With DFT (r2SCAN), we obtain for YAlC [Cmcm] an E_form of -0.33 eV/atom.
With DFT (r2SCAN), we obtain for orthorhombic Pb₃HgRu₄O₁₄ [Pmna] a bulk modulus B0 of 147 GPa.